DFT results

| compound | symmetry | case | theory | remark | surface formation energy [J/m2] |
|---|---|---|---|---|---|
| TaP4 | P4/mmm | (101) facet, t_film = 5.4 Å | AM05 | - | 0.82 |
| WMoSi4 | Cmmm | (100) surface, 4.6 Å film | DFT-PBE | - | 2.18 |
| Hf2ZrC3 | P-3m1 | (10-10) surface, 5.7 Å film | DFT-PBEsol | - | 4.14 |
| Ba2Si3Ge | Imm2 | (010) facet, t_film = 9.4 Å | SevenNet-l3i5 (machine-learned potential) | - | 0.46 |
| Pb3SSeTe | P3m1 | (11-20) surface, 4.3 Å film | DFT (LDA) | - | 0.34 |
| MgAgAs-type SnAuLu | - | (110) facet, t_film = 7.0 Å | DFT-PBE | doubtful: it includes the strain energy of another functional's geometry | 1.33 |
| ZrTa2 | I4/mmm | (100) surface, 8.4 Å film | DFT (LDA) | doubtful: it includes the strain energy of another functional's geometry | 2.36 |
| AuNa2 | I4/mcm | (100) facet, t_film = 11.1 Å | DFT-PBE | - | 0.37 |
| Pt2SiGe | Pmc21 | (010) facet, t_film = 12.2 Å | rev-vdW-DF2 | doubtful: it includes the strain energy of another functional's geometry | 1.91 |
| Cu3Au-type PtNi3 | - | (111) facet, t_film = 4.2 Å | DFT-PBE | - | 1.74 |
| Cd3MgO4 | Amm2 | (010) facet, t_film = 4.3 Å | r²SCAN+D3(BJ) | doubtful: it includes the strain energy of another functional's geometry | 2.43 |
| 2H-CuScO2 | P63/mmc | (11-20) facet, t_film = 6.4 Å | MACE-MPA-0 (machine-learned potential) | - | 0.97 |
| Al2InGaTe3Se | Immm | (010) surface, 14.6 Å film | DFT-PBEsol | - | 0.33 |
| TiGeSi | C2/c | (001) facet, t_film = 6.5 Å | PW91 | doubtful: it includes the strain energy of another functional's geometry | 1.68 |
| Al3GaAs4 | P-3m1 | (11-20) facet, t_film = 9.3 Å | DFT-r2SCAN | doubtful: it includes the strain energy of another functional's geometry | 0.47 |
| NiPtCo2Fe2 | Amm2 | (010) facet, t_film = 5.5 Å | DFT-PBEsol | - | 2.69 |
| Al5P3As2 | Imm2 | (100) surface, 4.0 Å film | vdW-DF-cx | doubtful: it includes the strain energy of another functional's geometry | 0.86 |
| MoSiC2 | P63mc | (10-10) surface, 5.4 Å film | DFT-PBEsol | - | 1.79 |
| PdPt4 | C2/m | (100) facet, t_film = 12.0 Å | DFT-PBEsol | - | 2.17 |
| chalcopyrite InAgSe2 | - | (110) facet, t_film = 10.7 Å | DFT-PBE | doubtful: it includes the strain energy of another functional's geometry | 0.27 |
| LiH | Fm-3m | (110) facet, t_film = 5.7 Å | DFT-PBE | - | 0.70 |
| KF | Fm-3m | (110) facet, t_film = 3.8 Å | DFT (LDA) | doubtful: it includes the strain energy of another functional's geometry | 0.48 |
| Ag3Sn | Pmmn | (100) surface, 9.5 Å film | r²SCAN+D3(BJ) | doubtful: it includes the strain energy of another functional's geometry | 0.92 |
| GeSiO4 | Pmn21 | (010) surface, 17.3 Å film | SevenNet-l3i5+D3(BJ) (machine-learned potential) | - | 1.06 |